Simulation summary

Compound  Space group  System  Theory  Remark  Result
β-selenium(IV) oxide  -  +1.6% biaxial strain parallel to (001)  r²SCAN+D3(BJ)  without LO-TO splitting  highest optical phonon frequency at Γ 936 1/cm
PdPt5Ag2  Immm  +1.6% uniaxial strain along [001], other dimensions held  DFT-r2SCAN  without LO-TO splitting  highest optical phonon frequency at Γ 207 1/cm
niobium disilicide (NbSi$_2$)  Cmcm  -  DFT-r2SCAN  without LO-TO splitting  highest optical phonon frequency at Γ 449 1/cm
CdGe$_3$I$_8$  R-3m  -  DFT-HSE06  -  calculated bandgap 2.5 eV
In$_3$BN$_2$P$_2$  P-4m2  (001) plane strained biaxially by +1.5%, remaining dimensions unchanged  DFT-PBEsol  without LO-TO splitting  highest optical phonon frequency at Γ 618 1/cm
AuCsS$_3$  C2/c  -  HSEsol  without LO-TO splitting  highest optical phonon frequency at Γ 470 1/cm
WMoSe$_4$  P-6m2  -  PBEsol+DMFT  -  maximum long-time d-shell magnetic moment in the paramagnetic phase 0.037 Bohr magnetons; largest instantaneous d-shell moment m$_{inst}$ 1.754 Bohr magnetons
GaAuSiSe$_4$  I-4  -  PET-OMAD-S (machine-learned potential)  -  elastic tensor component C$_{44}$ 27.25 GPa; Poisson's ratio (Hill) 0.286; longitudinal sound velocity v$_l$ (polycrystalline) 3.306 km/s; shear sound speed (polycrystalline) 1.809 km/s; θ$_D$ from the mean sound velocity 207.6 K
InGaMgSe$_2$Te$_2$  C2  -  DFT-r2SCAN  doubtful  directionally averaged hole effective mass (harmonic mean) 0.311 m_0
IrBaSiO$_6$  P312  +1% uniaxial strain parallel to [11-20]  HSE03  -  net magnetic moment μ 0.3 μB per atom
Au$_2$Zr  I4/mmm  cell parameters taken from NbAu$_2$  WC  -  calculated bandgap 0.0 eV
AlGaNa$_2$O$_4$  I-4  -  DFT-PBEsol  -  min. optical phonon freq. at Γ (imag. as negative) 144.3 1/cm; ε$_∞$ (isotropic average) 2.894; orientation-averaged phonon thermal conductivity at 300 K 6.856 W/m·K; κ$_{lat}$ ⊥ c at 300 K 6.972 W/m·K; phonon thermal conductivity along the c-axis at 300 K 6.624 W/m·K; mean κ$_{lat}$ of the monoisotopic crystal at T = 300 K 6.867 W/m·K
InTeS  Cmcm  -  DFT-r2SCAN  -  density of states within about 0.2 eV of the Fermi energy 0.203 states/eV per atom
Cu$_5$Ge  C2/m  -  DFT-r2SCAN  -  E$_f$ 0.0 eV/atom
ZnNa$_2$SiSe$_4$  I-42m  -  DFT-r2SCAN  -  calculated density 4.158 g cm⁻³; average nearest-neighbour interatomic distance 2.536 Å; a-axis lattice constant 7.569 Å; lattice constant c 6.348 Å; ⟨d$_{NN}$⟩ (Zn site, 4-fold coordination) 2.494 Å
Nb$_2$S$_5$  C2/c  -  DFT-r2SCAN  -  volume 21 Å^3/atom
HfZrB2  P4/mmm  -  DFT (LDA)  -  density of states within about 0.2 eV of the Fermi energy 0.553 states/eV per atom; mean carrier speed at the Fermi energy 6.598 10⁵ m/s
In$_3$N$_2$P  P3m1  +2% uniaxial strain parallel to [11-20]  DFT-PBEsol  -  volume 18 Å^3/atom
YFCl2  P63/mmc  -  HSE06+D3  -  calculated direct gap E$_g$,dir 5.934 eV
AuNa$_3$O  Pm-3m  -  BLYP+D3(BJ)  without LO-TO splitting  highest optical phonon frequency at Γ 445 1/cm
WTi  P4/nmm  -  DFT-PBEsol  -  density of states within about 0.2 eV of the Fermi energy 1.456 states/eV per atom; mean carrier speed at the Fermi energy 3.278 10⁵ m/s; G$_{VRH}$ 66.22 GPa; Young's modulus E in the Hill approximation 177.7 GPa; elastic tensor component C$_{11}$ 327.2 GPa; elastic tensor component C$_{12}$ 129.3 GPa
RuIrSi$_2$  Pmn2$_1$  -  SCAN  -  calculated bandgap 0.0 eV
GaIn3As4  P2/m  at 6 GPa  DFT-PBEsol  -  min. optical phonon freq. at Γ (imag. as negative) 18.89 1/cm
KRbS$_6$  C2/m  -  DFT-r2SCAN  without LO-TO splitting  highest optical phonon frequency at Γ 675 1/cm